Computed values

According to PBEsol on HSE06 geometries, a Ti interstitial (Ti_i) in β-Si3N4 (charge 0, spin 1, about Ci symmetry, nucleus: Si with 4 N at 1.74 to 1.76 Å, 2.71 Å from the atom with the most spin, mean of 2 alike) (remark: this charge is never the stable one) has a ∫(ρ↑ − ρ↓) dV over the atom's Voronoi cell of -0.008 electrons.
According to r²SCAN on HSE06 geometries, interstitial Si in zinc-blende SiGe (F-43m) (an ordered alloy, charge -1, spin 1/2, about C1 symmetry, nucleus: Si with 3 Ge at 2.34 to 2.56 Å and 1 Si at 2.46 Å, part of the defect, 2.55 Å from the atom with the most spin) (remark: the state is in doubt; probably depends on the cell's size) has a ∫(ρ↑ − ρ↓) dV over the atom's Voronoi cell of 0.149 electrons.
According to PBEsol on HSE06 geometries, Cl on C's site next to interstitial H in 4H-SiC (P63mc) (4H polytype, charge +1, spin 1/2, on the quasi-cubic site of C, about C1 symmetry, nucleus: Si with 4 C at 1.88 to 1.89 Å, 4.88 Å from the atom with the most spin) has a ∫(ρ↑ − ρ↓) dV over the atom's Voronoi cell of 0.009 electrons.
According to DD-PBE0 on HSE06 geometries, an Au interstitial (Au_i) in Si (charge 0, spin 1/2, about Td symmetry, nucleus: Au with 10 Si at 2.49 to 2.79 Å, part of the defect and with the most spin) (remark: this charge is never the stable one; probably depends on the cell's size) has a ∫(ρ↑ − ρ↓) dV over the atom's Voronoi cell of 0.116 electrons.
At the r²SCAN on HSE06 geometries level, interstitial B in alpha-quartz SiO2 (P3221) (charge +2, spin 1/2, about C1 symmetry, nucleus: Si with 4 O at 1.58 to 1.77 Å, 2.86 Å from the atom with the most spin) (remark: this charge is never the stable one) shows a ∫(ρ↑ − ρ↓) dV over the atom's Voronoi cell of 0.015 electrons.
At the DD-PBE0 on HSE06 geometries level, an O-site vacancy (V_O) in zircon-type HfSiO4 (charge +1, spin 1/2, about Cs symmetry, nucleus: Hf with 8 O at 2.09 to 2.27 Å, 3.65 Å from the atom with the most spin) (remark: this charge is never the stable one) shows a ∫(ρ↑ − ρ↓) dV over the atom's Voronoi cell of 0.009 electrons.
According to HSE, interstitial F in InGaZnO4 (P2/m) (Ga and Zn ordered in rows, charge 0, spin 1/2, about Cs symmetry, nucleus: Zn with 4 O at 1.96 to 1.99 Å, 3.53 Å from the atom with the most spin, mean of 2 alike) has a ∫(ρ↑ − ρ↓) dV over the atom's Voronoi cell of 0.004 electrons, a local s-channel spin population (PAW-sphere projection) of -0.002 electrons, a Np↑ − Np↓ in the atom's PAW sphere of -0.001 electrons and an integrated d spin density inside the atomic PAW sphere of 0.006 electrons.
According to PBEsol on HSE06 geometries, Ga on Hf's site in HfZrO4 (Pc) (polar orthorhombic phase, Hf and Zr in alternate (001) planes, charge 0, spin 1/2, about C1 symmetry, nucleus: Hf with 7 O at 2.03 to 2.28 Å, 4.7 Å from the atom with the most spin) (remark: a lower, rearranged state exists) has a ∫(ρ↑ − ρ↓) dV over the atom's Voronoi cell of 0.001 electrons.
According to DD-PBE0 on HSE06 geometries, a Cu substitutional on Zr (Cu_Zr) in monoclinic ZrO2 (charge -2, spin 1/2, about C1 symmetry, nucleus: Cu with 4 O at 1.91 to 2.10 Å, part of the defect and with the most spin) has a ∫(ρ↑ − ρ↓) dV over the atom's Voronoi cell of 0.722 electrons.
At the HSE level, a B interstitial (B_i) in baddeleyite-type HfO2 (charge -2, spin 1/2, about C1 symmetry, nucleus: Hf with 7 O at 2.02 to 2.40 Å and 1 B at 2.66 Å, 2.66 Å from the atom with the most spin) (remark: this charge is never the stable one) shows a ∫(ρ↑ − ρ↓) dV over the atom's Voronoi cell of 0.033 electrons, a local s-channel spin population (PAW-sphere projection) of 0.001 electrons, a Np↑ − Np↓ in the atom's PAW sphere of 0.001 electrons and an integrated d spin density inside the atomic PAW sphere of 0.023 electrons.
According to PBEsol on HSE06 geometries, the P–H complex (P_Si–H_i) in sinoite (Si2N2O) (charge +1, spin 1/2, about C1 symmetry, nucleus: Si with 1 O at 1.62 Å and 3 N at 1.72 to 1.74 Å, 2.82 Å from the atom with the most spin) (remark: this charge is never the stable one) has a ∫(ρ↑ − ρ↓) dV over the atom's Voronoi cell of 0.000 electrons.
According to HSE, a Si substitutional on N (Si_N) in AlN (charge +1, spin 1, about Cs symmetry, nucleus: Al with 4 N at 1.86 to 1.93 Å, 4.7 Å from the atom with the most spin, mean of 2 alike) has a ∫(ρ↑ − ρ↓) dV over the atom's Voronoi cell of 0.008 electrons, a local s-channel spin population (PAW-sphere projection) of 0.001 electrons, a Np↑ − Np↓ in the atom's PAW sphere of 0.004 electrons and an integrated d spin density inside the atomic PAW sphere of 0.002 electrons.
According to r²SCAN on HSE06 geometries, a Cu interstitial (Cu_i) in α-Al2O3 (charge 0, spin 1/2, about C1 symmetry, nucleus: Cu with 6 O at 2.01 to 2.35 Å and 2 Al at 2.12 to 2.28 Å, part of the defect, 2.12 Å from the atom with the most spin) (remark: this charge is never the stable one) has a ∫(ρ↑ − ρ↓) dV over the atom's Voronoi cell of 0.229 electrons.
According to r²SCAN on HSE06 geometries, a C interstitial (C_i) in diamond (C) (charge -1, spin 1/2, about C2v symmetry, nucleus: C with 3 C at 1.30 to 1.40 Å, part of the defect, 1.3 Å from the atom with the most spin) has a ∫(ρ↑ − ρ↓) dV over the atom's Voronoi cell of -0.001 electrons.
According to r²SCAN on HSE06 geometries, the N–vacancy complex (N_As–V_As) in GaAs (charge 0, spin 1/2, about C1 symmetry, nucleus: Ga with 4 As at 2.45 to 2.46 Å, 4.08 Å from the atom with the most spin) (remark: this charge is never the stable one) has a ∫(ρ↑ − ρ↓) dV over the atom's Voronoi cell of 0.021 electrons.
According to HSE, the B–vacancy pair (B_Ge–V_Ge) in Ge (at the measured lattice, charge 0, spin 1/2, about Cs symmetry, nucleus: Ge with 3 Ge at 2.47 to 2.54 Å, 3.61 Å from the atom with the most spin, mean of 2 alike) (remark: sensitive to the k-mesh) has a ∫(ρ↑ − ρ↓) dV over the atom's Voronoi cell of 0.033 electrons, a local s-channel spin population (PAW-sphere projection) of 0.009 electrons, a Np↑ − Np↓ in the atom's PAW sphere of 0.007 electrons and an integrated d spin density inside the atomic PAW sphere of 0.002 electrons.